Simulation summary

bare (0001)-oriented ruthenium surface, C atom (bonded to 3 H and Hf, and to 3 Ru of the surface) of intact adsorbed Hf(MeCp)2Me(OMe), coverage 0.63 per nm² by PBEsol ΔSCF on r2SCAN+rVV10 geometries (remark: its lab check passed, but had no case like this; partly dissociated, with a bond stretched by over 18%; at best metastable, as a reacted form is lower) -> BE(C 1s) relative to the Fermi edge with single-line experimental calibration 284.80 eV
bare (111)-oriented copper surface, C atom (in a molecule with no bond to the surface; bonded to H and 2 C; one of 6 alike) of intact adsorbed benzene, coverage 1.14 per nm² by RPBE ΔSCF on r2SCAN+rVV10 geometries (remark: its lab check passed, but had no case like this; a charge-transfer final state, so the main line may lie higher) -> BE(C 1s) relative to the Fermi edge with single-line experimental calibration 284.40 eV
chlorinated α-Al2O3(0001), with 5.1 terminal Cl and 5.1 bridging OH per nm², C atom (in C2H5Zn; bonded to 2 H, C and Zn) of the adsorbed product of the step O-H* + ZnEt2 → O-ZnEt* + C2H6, coverage 0.73 per nm² by PBEsol ΔSCF on r2SCAN+rVV10 geometries (remark: its lab check passed, but had no case like this; the product may have lower forms) -> C 1s binding energy (referenced to the vacuum level of the adsorbate-free surface, calibrated to one measured line) 289.69 eV
(001)-oriented monoclinic ZrO2 after surface hydroxylation (7.5 × 10¹⁴ OH/cm² in bridging sites), C atom (in C9H24N3Zr; bonded to 2 H, N and C; one of 3 alike) of the adsorbed product of the step O-H* + Zr(NEtMe)4 → O-Zr(NEtMe)3* + HNEtMe, coverage 0.93 per nm² by PBEsol ΔSCF on r2SCAN+rVV10 geometries (remark: its lab check passed, but had no case like this; the product may have lower forms) -> C 1s binding energy (referenced to the vacuum level of the adsorbate-free surface, calibrated to one measured line) 290.42 eV
amorphous Si3N4 with 4.3 F and 4.3 NH per nm², C atom (bonded to 3 H and N; one of 2 alike) of intact adsorbed HNMe2, coverage 0.86 per nm² by r2SCAN ΔSCF on r2SCAN+rVV10 geometries (remark: its lab check passed, but had no case like this; one small patch, and a learned potential made the glass; the surface is metastable, as it has a lower form) -> C 1s binding energy (referenced to the vacuum level of the adsorbate-free surface, calibrated to one measured line) 291.52 eV
hydroxylated m-HfO2(-111) with terminal and bridging OH coverages of 2.3 and 2.3 nm⁻², C atom (in C12H30N4W; bonded to N and 3 C; C-N 1.44 Å, C-C 1.53 to 1.54 Å) of reacted W(NtBu)2(NMe2)2 (turned into C12H31N4OW (with OH from the slab, on Hf and O)), coverage 0.57 per nm² by r2SCAN ΔSCF on r2SCAN+rVV10 geometries (remark: its lab check passed, but had no case like this; other products may be lower) -> C 1s binding energy (referenced to the vacuum level of the adsorbate-free surface, calibrated to one measured line) 291.33 eV
bare (0001)-oriented cobalt surface, C atom (bonded to H and 2 C, and to 3 Co of the surface; one of 2 alike) of intact adsorbed Mo(C6H6)2, coverage 1.19 per nm² by PBEsol ΔSCF on r2SCAN+rVV10 geometries (remark: its lab check passed, but had no case like this; partly dissociated, with a bond stretched by over 18%) -> BE(C 1s) relative to the Fermi edge with single-line experimental calibration 284.75 eV
amorphous SiO2 with 4.1 F per nm², C atom (bonded to 3 H and N; one of 2 alike) of intact adsorbed 1,3-dimethylimidazol-2-ylidene, coverage 0.69 per nm² by HSE06 ΔSCF on r2SCAN+rVV10 geometries (remark: its lab check passed, but had no case like this; one small patch, and a learned potential made the glass; the surface is metastable, as it has a lower form) -> C 1s binding energy (referenced to the vacuum level of the adsorbate-free surface, calibrated to one measured line) 292.35 eV
ZnO(0001) (wurtzite, hydroxylated, 5.6 bridging OH/nm²), C atom (in C4H10In; bonded to 2 H, C and In; one of 2 alike) of the adsorbed product of the step O-H* + InEt3 → O-InEt2* + C2H6, coverage 0.92 per nm² by r2SCAN ΔSCF on r2SCAN+rVV10 geometries (remark: its lab check passed, but had no case like this; the slab has an unscreened polarization field; the slab's own field lowers the top's lines by roughly 0.2 eV against the substrate's; the product may have lower forms) -> C 1s binding energy (referenced to the vacuum level of the adsorbate-free surface, calibrated to one measured line) 287.24 eV
H-terminated Si(100)-(2×1) (one H per dimer atom), C atom (in C8H18N2Ni; bonded to 3 H and C; C-C 1.50 Å) of the adsorbed product of the step Si-H* + Ni(iPr-amd)2 → Si-Ni(iPr-amd)* + HiPr-amd (iPr-amd = N,N'-diisopropylacetamidinato), coverage 0.85 per nm² by HSE06 ΔSCF on r2SCAN+rVV10 geometries (remark: its lab check passed, but had no case like this; the product may have lower forms) -> C 1s binding energy (referenced to the vacuum level of the adsorbate-free surface, calibrated to one measured line) 290.53 eV
bare (111)-oriented iridium surface, C atom (in C5O5W; bonded to O and W, and to Ir of the surface; one of 2 alike) of the adsorbed product of the step W(CO)6 → W(CO)5* + CO*, coverage 0.98 per nm² by PBEsol ΔSCF on r2SCAN+rVV10 geometries (remark: its lab check passed, but had no case like this; the product may have lower forms) -> BE(C 1s) relative to the Fermi edge with single-line experimental calibration 285.58 eV
bare (110)-oriented tungsten surface, C atom (bonded to O and W, and to 3 W of the surface; C-O 1.27 Å, C-W 2.23 Å, C-surface W 2.08 to 2.65 Å) of intact adsorbed W(CO)6, coverage 0.88 per nm² by PBEsol ΔSCF on r2SCAN+rVV10 geometries (remark: its lab check passed, but had no case like this; partly dissociated, with a bond stretched by over 18%; at best metastable, as a reacted form is lower) -> BE(C 1s) relative to the Fermi edge with single-line experimental calibration 285.18 eV